According to DFT-LDA, trigonal ordered Mg0.5Zn0.5O(11-20) [P3m1] (8.2-Å-thick slab) has an ionization potential of 6.06 eV.
According to MEAM (force field), monoclinic Co5Ni [P2/m] has a bulk modulus of 206 GPa.
At the GGA-PBE level, neutral V_Ge in cubic germanium nitride (Ge3N4) [I-43d] (28-site supercell) shows a net spin moment of the cell of 4 μB.
According to SevenNet-l3i5 (machine-learned potential), LaNiBN [P4/nmm] has a formation energy of -1.00 eV per atom.
According to PBE+D3(BJ), the (100) facet of tetragonal silver indium selenide (AgInSe2) [P4/nmm] (5.9-Å-thick slab) (remark: doubtful: it includes the strain energy of another functional's geometry) has a surface energy of 0.73 J/m².
According to GGA-PBE, B1 tantalum carbide has a density of states within about 0.2 eV of the Fermi level of 0.316 states/eV per atom and a mean Fermi velocity of 9.647 10⁵ m/s.
At the PET-MAD-S 1.6 (machine-learned potential) level, the (11-20) surface of Mg3ZnSe4 [R-3m] (5.7 Å film) shows a surface energy of 0.90 J/m².
According to PET-OMat-S (machine-learned potential), tetragonal LiFeP(100) [P4/nmm] (5.5-Å-thick slab) has a surface energy of 1.51 J/m².
According to GGA-PBEsol, the (100) facet of rammelsbergite (nickel diarsenide) [Pnnm] (9.3-Å-thick slab) has a density of states within about 0.2 eV of the Fermi level of 0.334 states/eV per atom.
According to r²SCAN+SOC, CaZn2Sb2 [P-3m1] has a density of states within about 0.4 eV of the Fermi level of 0.036 states/eV per atom.
At the WC level, monoclinic SnGeSi4O12 [C2] shows a mean electron effective mass of 0.61 electron masses.
At the PET-OMat-S (machine-learned potential) level, delta-tungsten mononitride(11-20) (8.5-Å-thick slab) shows a surface energy of 1.75 J/m².
According to GGA-PBE, Nb_Sn in monoclinic SnSi3CGe3 [Cm] (1/4 substitution) has a lattice constant a of 7.756 Å, a lattice constant b of 7.539 Å, a lattice constant c of 6.599 Å, a mean distance from the doped site to its nearest neighbour of 2.158 Å and a change in volume per atom of -1.015 %.
According to GGA-PBEsol, tetragonal Mn2CdSi(110) [P4/mmm] (7.7-Å-thick slab) has a work function of 4.50 eV.
According to GGA-PBEsol, orthorhombic ordered PdGe0.5Si0.5(100) [Pmn2_1] (5.2-Å-thick slab) has a work function of 4.58 eV.
According to GGA-PBE, rhombohedral RuCuAl4(11-20) [R-3m] (8.2-Å-thick slab) has a work function of 4.54 eV.